Calculated properties

With vdW-DF-C09, we obtain for Mg5Se2Te3 in I-4m2 a mean electron effective mass of 0.18 m_e.

With r2SCAN meta-GGA, we obtain for MgZn6Se5Te2 in R3m a mean electron effective mass of 0.13 m_e.